First-principles data

Calculations on a reconstructed alpha-cristobalite SiO2(101) slab with NH2, 1.2 NH2 per nm² swapped for F (1.63 nm^2 surface supercell) with r2SCAN+rVV10 (remark: the surface is metastable, as it has a lower form) yield a no. of broken back bonds (whole cell) of 0.
Calculations on the H2O2-induced oxidation in water of the Ge–Si linkage in a GeH2(SiH3)–SiH3 cluster representing SiGe (stepwise oxidation mechanism, +1 explicit H2O, 1 M etchant) with ωB97M-V/C-PCM//B3LYP-D4 (remark: this method missed its lab check; ωB97M-V's barriers for Ge and SiGe are far above those from measured etch rates) yield a Δ‡G at 25 °C (greatest increase from the reactants or any preceding local minimum) of 151.4 kJ/mol and a log10(k_Eyring/s⁻¹) per bond at 25 °C with 1 mol/L etchant of -13.7.
Calculations on an O atom (bonded to 1 In and 3 Zn; 2.98 Å from the defect) at an O vacancy (charge 0; the missing O was bonded to 2 In and 2 Zn; nearest metals Zn at 1.8 Å, In at 2.2 Å, In at 2.2 Å, Zn at 2.4 Å and Zn at 3.1 Å) in amorphous In-Zn oxide (In:Zn = 1:3) with LAK on r2SCAN geometries (remark: such values missed their lab check; a learned potential made the glass; it may ionize in a larger cell) yield an oxygen-17 quadrupolar coupling C_Q of -2.31 MHz.
With HSE06, we obtain for Ni on Hf's site in HfSiO4 [I41/amd] (net spin 3 μB at charge +1 and 2 μB at charge 0) a ΔQ (+1/0) of 1.80 amu^½ Å and a max. atomic displacement, +1/0 of 0.12 Å.
Calculations on an In atom (with a share of the trapped electrons; neighbours O at 2.15, 2.17, 2.20, 2.21 and 2.39 Å; nearest metal In at 2.87 Å; 6.51 Å from the defect) at interstitial H (charge -1; as a hydroxyl; nearest metals Ga at 2.4 Å, Ga at 2.4 Å, In at 3.0 Å, In at 3.0 Å and Zn at 3.3 Å) in amorphous 3:1:1 indium-gallium-zinc oxide with HSE06 on r2SCAN geometries (remark: such values missed their lab check, which had only other elements; a learned potential made the glass; metals trap two of the electrons, and in HSE06 such forms are almost never as stable as charge +1; includes a lasting rearrangement of the glass) yield a ¹¹⁵In quadrupolar coupling constant C_Q of -116 MHz and a η (EFG) of 0.55.
With r2SCAN+rVV10, we obtain for the reaction Ge-Se + H2O → Ge-OH + H-Se of one molecule with one Ge-Se bond in a-GeSe (one site chosen for a low-lying TS, d(Ge–Se) = 2.52 Å, ∠Ge–Se–Ge = 89°, 3 Se on the attacked Ge, 2 Ge on the leaving Se) (remark: not checked against measurements; a learned potential made the glass) a relative energy ΔE of the reactant complex (free gas + empty glass = 0) of -0.39 eV.
Calculations on the PtSSe-on-ZrS2 bilayer, with the PtSSe layer ordered S-Pt-Se upward, going from AbC AbC to AbC BcA stacking by sliding (site order bottom to top, uppercase = anion, coherently strained layers) with r2SCAN+rVV10 (remark: not checked against measurements) yield an AbC AbC stacking interlayer binding energy of 19.03 meV Å⁻², a barrier to interlayer sliding from the AbC AbC stacking order of 31.62 meV per unit cell, an area-normalized sliding barrier from AbC AbC stacking of 2.757 meV Å⁻², a barrier for layer sliding away from the AbC BcA registry of 7.70 meV per unit cell and a peak shear stress τ_max, sliding from the AbC AbC stacking of 587 MPa.
Calculations on Al(CH3CH(CH2)CH3)2(hfac) adsorbed on Al/Cu-terminated η2-CuAl(001) (axes b < c < a) (hfac: hexafluoroacetylacetonate) with detailed balance with unit sticking on r2SCAN+rVV10//rev-vdW-DF2 (remark: the same calculation in rev-vdW-DF2 missed its lab check on binding energies) yield a log10 of the thermal desorption rate constant k_des in s⁻¹ at 200 °C of -14.2, a log10 of the thermal desorption rate constant k_des in s⁻¹ at 300 °C of -8.2 and a log10 of the thermal desorption rate constant k_des in s⁻¹ at 400 °C of -4.0.
Calculations on a single interstitial Co atom in a-TiSi2O6 (mean over the most stable site of each cell) with PBEsol on r2SCAN geometries (remark: not checked against measurements; a learned potential made the glass) yield an E(3+/2+) - E_VBM of 0.14 eV.
With ωB97M-V/SMD//B3LYP-D4, we obtain for the second transition state in the aqueous cleavage of the Ge-Ge bond of Ge(GeH3)(OH)2-GeH3 (a cluster model of germanium) by water (4 further explicit waters, in pure water, associative path; at this point: Ge-Ge breaks) a Wiberg bond order between the central Ge and the leaving Ge of 0.18, a central Ge atomic charge (IAO) of 1.29 e and an IAO charge on the leaving Ge of -0.38 e.
With r2SCAN, we obtain for Ir diffusion by exchange with a vacancy in Au [Fm-3m, #225] (replacing gold, with a gold-site vacancy as its partner) (remark: this method missed its lab check on differences between solutes) a diffusion activation energy at the equilibrium vacancy concentration of 1.91 eV and an extrinsic diffusion activation energy (fixed vacancy concentration) of 1.48 eV.
With PBEsol, we obtain for Al diffusion along the coincidence interface of Cu(111) with Al-terminated α-Al2O3(0001) (13:4 coincidence cell, rotation angle 13.9°, Al2O3 strained by -4.2% and -4.2%) (remark: the same calculation in r2SCAN missed its lab check; an idealized interface; the cell's two interfaces act on each other across the thin layer) an aluminum interstitial or interstitialcy migration barrier in the [-101] direction of 1.62 eV and an aluminum interstitial or interstitialcy migration barrier in the [1-21] direction of 1.62 eV.
With r2SCAN on HSE06 geometries, we obtain for Mg on Hf's site next to S on O's site in monoclinic HfO2 [P21/c] (charge -1, spin 1/2, on the O site with 3 Hf at a mean 2.08 Å, about C1 symmetry, nucleus: Hf with 6 O at 2.04 to 2.23 Å and 1 S at 2.75 Å, 2.75 Å from the atom with the most spin) (remark: this charge is never the stable one; the isotropic part lacks core polarization) an isotropic hyperfine coupling constant of ¹⁷⁷Hf of 28.2 MHz and a ¹⁷⁷Hf anisotropic hyperfine parameter b (A∥ = a + 2b) of 5.62 MHz.
With LAK on r2SCAN geometries, we obtain for an O atom (bonded to 3 Ga; 2.91 Å from the defect) at an O vacancy (charge 0; the missing O was bonded to 3 Ga; nearest metals Ga at 1.5 Å, Ga at 1.6 Å, Ga at 2.8 Å, Ga at 3.1 Å and Ga at 3.7 Å) in amorphous gallium zinc oxide with an atomic Ga:Zn ratio of 5:1 (remark: such values missed their lab check; a learned potential made the glass) an oxygen-17 quadrupolar coupling C_Q of 5.86 MHz.
With PBEsol, we obtain for Be on Zn's site next to a vacancy of Zn in zinc-blende ZnS [F-43m] (in the lowest form on its migration path) (remark: not checked against measurements) a relaxation volume for q = -2, EF at the VBM of -21.6 Å³ and a defect relaxation volume in charge state -2 at EF = E_CBM of -39.1 Å³.
Calculations on a shorted capacitor of tetragonal (P4mm) PbZr0.5Ti0.5O3 (001) between TiN(001) electrodes (16 cation planes thick, ending in (Zr,Ti)O2 below and PbO above, ordered alloy, rock-salt TiN strained to fit the film, abrupt single-domain model, polarized away from the top interface, at the interface that the polarization points away from) with r2SCAN+rVV10 (remark: not checked against measurements; the electrode is strained by up to 5.5%) yield a distance between the film's outermost cation plane and the first electrode plane of 2.82 Å, a first-layer buckling of the electrode of 0.78 Å, a Q_Bader/A of the electrode's nearer half of 2.85 e/nm², an average atoms-in-molecules (AIM) charge q(O) of the film's outermost oxygen of -1.22 e and a largest outward offset of the film's O from its terminal cation layer of 0.59 Å.
With HSE06, we obtain for a Zn substitutional on Ga neighboring antisite Ga on the As sublattice (Zn_Ga–Ga_As) in zincblende GaAs [F-43m, #216] (charge 0, spin 1/2, about Cs symmetry, nucleus: As with 4 Ga at 2.46 to 2.48 Å, 3.77 Å from the atom with the most spin, mean of 2 alike) (remark: probably depends on the cell's size; the isotropic part lacks core polarization; in a test radical the isotropic part was over 25% off the all-electron value) an A_iso(⁷⁵As) of 20.0 MHz and a ⁷⁵As dipolar hyperfine coupling A_dip (A∥ = A_iso + 2A_dip) of 11.8 MHz.
With DD-PBE0 on HSE06 geometries, we obtain for antisite Si on the C sublattice neighboring antisite Si on the C sublattice (Si_C–Si_C) in 4H-SiC (4H polytype, +1 charge state, spin-1/2, C_h and C_h sites, roughly Cs symmetry) an integrated spin density summed over all C sites of 0.29 electrons and an integrated spin density summed over all Si sites of 0.71 electrons.
With r2SCAN, we obtain for an O atom (bonded to 4 Zn at 1.92 to 2.03 Å) in amorphous gallium zinc oxide with an atomic Ga:Zn ratio of 1:5 (defect-free quenched configuration #6) (remark: such values missed their lab check; a learned potential made the glass) an oxygen-17 quadrupolar coupling C_Q of -0.97 MHz and a η (EFG) of 0.13.
With HSE06 on r2SCAN+rVV10 geometries, we obtain for a Pca2_1 ZrO2 (011) slab in vacuum (8 cation layers) (P ∥ c, 1 × (O → NH) per face, 38 Å² cell) (remark: not checked against measurements; it may have no barrier to the lower form; sensitive to the arrangement of H; only metastable; the k-mesh can miss a band edge) an ionization potential of the positively poled surface of 5.64 eV, an ionisation energy at the polarisation's negative face of 6.81 eV, a χ (P⁺ surface) of 1.57 eV, an EA of the negatively polarized surface of 2.74 eV and a calculated VBM–CBM gap (counting any surface states) of 4.1 eV.
With HSE06-D3(BJ)//r2SCAN+rVV10, we obtain for the reaction Zr* + 4 F* + 3 H(Me2amd)(g) → Zr vacancy + ZrF(Me2amd)3(g) + 3 HF(g) (Me2amd = N,N'-dimethylacetamidinate) at a top Zr atom (originally bonded to 6 F) on β-ZrF4(-111) (1.80 nm² cell) (remark: r2SCAN+rVV10 missed its lab check on which materials etch) an overall reaction energy per atom removed of 3.72 eV.
With ωB97M-V//ωB97X-D3(BJ), we obtain for the gas-phase dissociation AsH2(hmds)⁻ (in loosely held pieces) → AsH(hmds) + H⁻ (hmds: bis(trimethylsilyl)amido) (remark: not checked against measurements) a D(0 K) of 2.18 eV.
With PBEsol, we obtain for the band of the antisymmetric Pt-O stretch of O bonded to three Pt (2 modes per cell) at the reacting site after the step MoO2Cl2 → MoOCl2* + O* on Pt(111) (clean) (supercell cross-section 1.1 nm²) (remark: such values missed their lab check in r2SCAN+rVV10; the product may have lower forms) a harmonic freq. (intensity-weighted avg.) of 396 cm^-1.
With LC-ωPBE-D3(BJ)/SMD//B3LYP-D4, we obtain for Si–O bond scission of SiF2–O by HF together with the H3O⁺ cation in water, cyclic SiF2O(SiH2O) (cluster model for strained SiO2) (explicit solvation by 3 extra waters, 1 molar etchant in preassociated form, associative channel) (remark: this method missed its lab check; the change with temperature is unreliable; rough, as its top isn't a saddle) a log10 of the Eyring rate constant per bond (s⁻¹) at 80 °C and 1 M preassociated etchant of 6.0.